Simulation summary

When AgAl (P-6m2) (+1.6% [0001] uniaxial strain) is calculated with DFT (PBE), the lowest zone-centre optic mode frequency (negative when imaginary) is 118.4 cm^-1.

We ran DFT (r2SCAN) on nickel hexathiohypodiphosphate (C2/m) (remark: doubtful: it includes the strain energy of another functional's geometry) and found that its formation enthalpy is -0.43 eV/atom.

When AgBiV4O12 (P-1) is calculated with PET-OMAD-S (machine-learned potential) (remark: without LO-TO splitting), the highest optical phonon frequency at Γ is 961 cm^-1.

We ran DFT (PBE) on CaHgZn2S4 (P3m1) and found that its hole effective mass (harmonic mean over directions) is 0.413 m₀.

When Cu2CoPtAl4 (Cmmm) (+2% biaxial strain in the (100) plane) is calculated with DFT (PBEsol), the atomic volume is 13.0 Å³/atom.

When Ti2NbCN2 (Imm2) is calculated with PET-OMAD-S (machine-learned potential), the lowest zone-centre optic mode frequency (negative when imaginary) is 194.7 cm^-1.

When rock-salt LiCl (Fm-3m) (-1% biaxial strain in the (001) plane) is calculated with DFT (r2SCAN), the lowest zone-centre optic mode frequency (negative when imaginary) is 171.5 cm^-1, the mean electronic dielectric constant ε∞ is 2.843, the polarization-averaged long-wavelength refractive index is 1.686 and the Δn (ne − no) is 0.003. Measurements on unstrained LiCl (Fm-3m) find an electronic permittivity of 2.78 and a refractive index of 1.662 (at 589 nm, 298 K).

When Sc2Ge2Te5 (P-3m1) (-1.2% [11-20] uniaxial strain) is calculated with rev-vdW-DF2, the avg. transverse strain εT is 0.276 %.